{"compound": "Sr2SiF8", "space_group": "C2/m", "method": "PBEsol+D3", "formation energy [eV/atom]": -3.77}
{"compound": "ZrGa2Si", "space_group": "P4/mmm, #123", "method": "MS-B86bl", "formation energy [eV/atom]": -0.37}
{"compound": "SbNbO4", "space_group": "I4_1/a, #88", "method": "r2SCAN+D3(BJ)-ATM", "formation energy [eV/atom]": -2.16}
{"compound": "LiGaSeS", "space_group": "I2_12_12_1, #24", "method": "DFT-r2SCAN", "formation energy [eV/atom]": -1.13}
{"compound": "Sc2Au2C", "space_group": "R-3m, #166", "method": "DFT-r2SCAN", "formation energy [eV/atom]": -0.64}
{"compound": "Cs2ScO6Cl", "space_group": "Fm-3m, #225", "method": "DFT-PBEsol", "formation energy [eV/atom]": -0.76}
{"compound": "Ca2La2Ru", "space_group": "P4/mmm", "method": "optB88-vdW", "formation energy [eV/atom]": -0.13}
{"compound": "inverse Heusler Ti2CoSi", "method": "RPA@PBEsol", "remark": "doubtful: it includes the strain energy of another functional's geometry", "formation energy [eV/atom]": -0.26}
{"compound": "NaAuF2", "space_group": "P6_3/mmc, #194", "method": "DFT-HSE06", "remark": "doubtful: it includes the strain energy of another functional's geometry", "formation energy [eV/atom]": -1.52}
{"compound": "RbNaOsO4", "space_group": "I-4", "method": "optPBE-vdW", "formation energy [eV/atom]": -1.50}
{"compound": "YZrBi", "space_group": "P4/nmm, #129", "method": "OFR2", "formation energy [eV/atom]": -0.67}
{"compound": "Hf2ZrAu3Ag3Zn3", "space_group": "Imm2, #44", "method": "PET-OMat-S (machine-learned potential)", "formation energy [eV/atom]": -0.29}
{"compound": "BaCuAgVS4", "space_group": "C2", "method": "PET-OMat-S (machine-learned potential)", "formation energy [eV/atom]": -0.88}
{"compound": "ScSe (scandium monoselenide)", "space_group": "P6_3mc, #186", "method": "DFT-PBEsol", "formation energy [eV/atom]": -1.19}
{"compound": "HfRhPtIn", "space_group": "I-4m2", "method": "DFT-PBEsol", "formation energy [eV/atom]": -0.80}
{"compound": "Hf2PS2", "space_group": "R-3m, #166", "method": "HSE06+D3(BJ)", "formation energy [eV/atom]": -1.69}
{"compound": "CaAgP", "space_group": "F-43m, #216", "method": "RPA@r2SCAN", "formation energy [eV/atom]": -0.51}
{"compound": "In2Ga3P3Te3", "space_group": "Pmm2, #25", "method": "SCAN", "remark": "doubtful: it includes the strain energy of another functional's geometry", "formation energy [eV/atom]": -0.34}
{"compound": "V2MoP3", "space_group": "R32", "method": "rMS-RPBEl", "formation energy [eV/atom]": -0.74}
{"compound": "BeHg2Zn2Te5", "space_group": "R3m", "method": "PET-OMat-S (machine-learned potential)", "formation energy [eV/atom]": -0.27}
{"compound": "Ga2SbTe2Se2", "space_group": "Cm", "method": "DFT-PBEsol", "formation energy [eV/atom]": -0.23}
{"compound": "Ba2HgO3", "space_group": "R-3m, #166", "method": "DFT (LDA)", "remark": "doubtful: it includes the strain energy of another functional's geometry", "formation energy [eV/atom]": -2.15}
{"compound": "LaInGaAl2", "space_group": "Cmcm, #63", "method": "DFT-r2SCAN", "formation energy [eV/atom]": -0.44}
{"compound": "Ta2NbC2Si", "space_group": "I4mm, #107", "method": "MACE-MPA-0 (machine-learned potential)", "formation energy [eV/atom]": -0.29}